{"formula": "Al2 Cu1 Rh3", "sg": "No. 123", "case": "Ga substituting for Al (Ga_Al), 1 in every 8 substituted", "xc": "r2SCAN", "ΔE_sub [eV]": 0.81}
{"formula": "Sc3NiZn2", "sg": "P4/mmm", "xc": "HISS", "average DOS within approximately ±0.2 eV of the Fermi level [states/eV per atom]": 0.492}
{"formula": "Ir1 Mg1 Ru1 Ta1", "sg": "No. 216", "case": "neutral antisite Ta on the Ru sublattice (Ta_Ru), vs. pure elements, 32 atoms/cell", "xc": "MACE-MPA-0 (machine-learned potential)", "E_form [eV]": 2.34}
{"formula": "Ir7 Ru1", "sg": "No. 225", "case": "neutral Ru monovacancy (V_Ru), 32-atom cell, Ir-rich growth conditions", "xc": "OFR2", "remark": "doubtful: it includes the strain energy of another functional's geometry", "E_form [eV]": 1.33}
{"formula": "Cd1 Pb1 Sn1 Te3", "sg": "No. 44", "xc": "BEEF-vdW", "computed VBM–CBM gap [eV]": 0.00}
{"formula": "Se3 Y2", "sg": "No. 12", "case": "neutral Se monovacancy (V_Se) (site 2 of 2), 30-atom cell, Se-rich growth conditions", "xc": "r2SCAN+D3(BJ)-ATM", "remark": "doubtful: it includes the strain energy of another functional's geometry", "E_form [eV]": 4.84}
{"formula": "Co2Al3", "sg": "R-3m", "case": "(10-11) surface, 4.7 Å film", "xc": "PBEsol", "remark": "doubtful", "near-E_F spin polarization [%]": -30.88}
{"formula": "Sr2CaYMg8Pt4", "sg": "Cm", "xc": "optPBE-vdW", "average DOS within approximately ±0.4 eV of the Fermi level [states/eV per atom]": 0.544}
{"formula": "rock-salt PbTe", "sg": "Fm-3m", "case": "(110) surface, 6.8 Å film", "xc": "PBEsol", "γ_surf [J m-2]": 0.51}
{"formula": "Cs1 Na1 Sb1", "sg": "No. 139", "xc": "PBEsol", "lowest optical phonon frequency at Γ (imaginary shown as negative) [cm⁻¹]": 35.22}
{"formula": "Ba1 Ir2", "sg": "No. 212", "case": "(001) facet, 10.0 Å thick film", "xc": "HSE06", "remark": "doubtful: it includes the strain energy of another functional's geometry", "γ_surf [J m-2]": 1.29}
{"formula": "As6 La5 Y1", "sg": "No. 12", "xc": "vdW-DF3-opt1", "remark": "doubtful: it includes the strain energy of another functional's geometry", "E_f [eV per atom]": -1.57}
{"formula": "Al3 Pd1 Si2 Y3", "sg": "No. 189", "case": "(101̄0) facet, 11.8 Å thick film", "xc": "HSE06", "computed VBM–CBM gap [eV]": 0.00}
{"formula": "Cl2 Co1 S2", "sg": "No. 12", "xc": "MACE-MPA-0 (machine-learned potential)", "lowest optical phonon frequency at Γ (imaginary shown as negative) [cm⁻¹]": 30.80}
{"formula": "Au4 Mg3 Zn1", "sg": "No. 123", "case": "(110) facet, 9.2 Å thick film", "xc": "vdW-DF2", "work function φ [eV]": 4.50}
{"formula": "IrRu3Cu2", "sg": "P-3m1", "xc": "PBEsol", "average DOS within approximately ±0.4 eV of the Fermi level [states/eV per atom]": 0.931}